GaLa3O6 (space group Cmc21) by HSE06 -> formation enthalpy -3.19 eV atom⁻¹
Na2Li2Sr2CaSi2N6 (space group Cm) by HSEsol -> formation enthalpy -0.92 eV atom⁻¹
C12Ti13 (space group R-3) by r2SCAN -> formation enthalpy -0.98 eV atom⁻¹
CuHg3Be3AlTe8 (space group P-4) by r²SCAN+rVV10 -> formation enthalpy -0.32 eV atom⁻¹
As2HfK2O8 (space group P-3) by r2SCAN -> formation enthalpy -2.20 eV atom⁻¹
YZnAsS (space group P3m1) by HSE06+D3 -> formation enthalpy -1.39 eV atom⁻¹
S4Te2Ti3 (space group R-3m) by r²SCAN+rVV10 -> formation enthalpy -1.25 eV atom⁻¹
BaC4La3Si8W8 (space group P4/mmm) by r2SCAN -> formation enthalpy -0.35 eV atom⁻¹
CdLi2O4Si (space group I-42m) by r2SCAN -> formation enthalpy -2.38 eV atom⁻¹
B4Co11Dy3 (space group P6/mmm) by r2SCAN -> formation enthalpy -0.31 eV atom⁻¹
Al3CsGeIr4 (space group P4/nmm) by r2SCAN -> formation enthalpy -0.79 eV atom⁻¹
AgIrNd2 (space group P21/m) by r2SCAN -> formation enthalpy -0.56 eV atom⁻¹
tin dioxide (space group Pbcn) by r2SCAN -> formation enthalpy -1.85 eV atom⁻¹; vs experimental value: SnO2 (rutile, P42/mnm): formation enthalpy = -138.8 kcal/mol, or -2.006 eV/atom
In16Mo8O47Se (space group Pm) by r²SCANh -> formation enthalpy -1.81 eV atom⁻¹
AlNbCl8 (space group Cmcm) by r²SCAN+rVV10 -> formation enthalpy -1.67 eV atom⁻¹
Al2GeTi (space group I4/mmm) by r2SCAN -> formation enthalpy -0.32 eV atom⁻¹
BaCu4KS4 (space group Cmmm) by r2SCAN -> formation enthalpy -0.92 eV atom⁻¹
rubidium orthosilicate (space group I-4) by r²SCANh -> formation enthalpy -2.09 eV atom⁻¹
Hf6N9Ra2 (space group P21/c) by r2SCAN -> formation enthalpy -1.70 eV atom⁻¹
CoNi3O4 (space group Pm-3m) by r²SCAN+U -> formation enthalpy -1.23 eV atom⁻¹
BaIn4O7 (space group C2/c) by r2SCAN -> formation enthalpy -1.87 eV atom⁻¹
IrLaO32Sr15Ti7 (space group Pm) by r²SCANh -> formation enthalpy -3.26 eV atom⁻¹
Rh3Ge2 (space group P-3m1) by r2SCAN -> formation enthalpy -0.52 eV atom⁻¹
Al3Co5 (space group P4/mmm) by r2SCAN -> formation enthalpy -0.36 eV atom⁻¹
Re4TcC3 (space group P-6m2) by r2SCAN -> formation enthalpy -0.05 eV atom⁻¹
Ag7Mo4O16 (space group R-3m) by r2SCAN -> formation enthalpy -1.32 eV atom⁻¹
MnMo2O12Sc2 (space group Pbcn) by r2SCAN -> formation enthalpy -2.44 eV atom⁻¹
Ta11TcGe24 (space group Pmmm) by r2SCAN -> formation enthalpy -0.14 eV atom⁻¹
Co9Ga8Sb2 (space group P4/mmm) by r2SCAN -> formation enthalpy -0.11 eV atom⁻¹
AlBiNb6 (space group P4/mmm) by r2SCAN -> formation enthalpy -0.08 eV atom⁻¹
monoclinic wolframite-type copper tungstate (space group P2/c) by r²SCAN+U -> formation enthalpy -1.73 eV atom⁻¹; vs experimental value: CuWO4 (P-1): formation enthalpy = -1105 kJ/mol (298 K)
HfSe6Th2 (space group P-31m) by r²SCAN+rVV10 -> formation enthalpy -1.75 eV atom⁻¹